Simulation summary

Calculations on Ta5GeB2 (I4/mcm) with r²SCAN, from the Fermi surface yield a ⟨ħω_p⟩ of 3.55 eV.

Calculations on V5Ge3 (I4/mcm) with r²SCAN, from the Fermi surface yield a ⟨ħω_p⟩ of 1.13 eV.

Calculations on lithium yttrium arsenide (Li4YAs2) (R-3m) with r²SCAN, from the Fermi surface yield a ⟨ħω_p⟩ of 3.16 eV.

Calculations on calcium sulfide (Ca4S3) (I-43d) with r²SCAN+rVV10, from the Fermi surface yield a ⟨ħω_p⟩ of 1.58 eV.

Calculations on niobium phosphide (Nb3P2) (Pnma) with r²SCAN+rVV10, from the Fermi surface yield a ⟨ħω_p⟩ of 3.02 eV.

Calculations on skutterudite Ru4SrSb12 with r²SCAN, from the Fermi surface yield a ⟨ħω_p⟩ of 1.59 eV.

Calculations on C54 TiGe2 (Fddd) with r²SCAN, from the Fermi surface yield a ⟨ħω_p⟩ of 5.03 eV.

With r²SCAN, from the Fermi surface, we obtain for calcium silicide (Ca2Si3) (Cmcm) a ⟨ħω_p⟩ of 3.60 eV.

With r²SCAN, from the Fermi surface, we obtain for L10 RhMn (P4/mmm) a ⟨ħω_p⟩ of 4.22 eV.

With r²SCAN, from the Fermi surface, we obtain for YCo2Ga3 intermetallic (P6/mmm) a ⟨ħω_p⟩ of 1.81 eV.

Calculations on tin telluride (Sn3Te4) (R-3m) with r²SCAN+rVV10, from the Fermi surface yield a ⟨ħω_p⟩ of 3.27 eV.

Calculations on NbMo7 intermetallic (Fm-3m) with r²SCAN, from the Fermi surface yield a ⟨ħω_p⟩ of 6.87 eV.

Calculations on indium telluride (In3Te2) (R-3m) with r²SCAN+rVV10, from the Fermi surface yield a ⟨ħω_p⟩ of 3.92 eV.

With r²SCAN, from the Fermi surface, we obtain for zirconium osmium silicide (ZrOsSi) (Pnma) a ⟨ħω_p⟩ of 0.94 eV.

With r²SCAN+rVV10, from the Fermi surface, we obtain for Pd3Bi2Te2 (C2/m) a ⟨ħω_p⟩ of 3.39 eV.

With r²SCAN, from the Fermi surface, we obtain for MgAu3 intermetallic (Pm-3m) a ⟨ħω_p⟩ of 8.52 eV.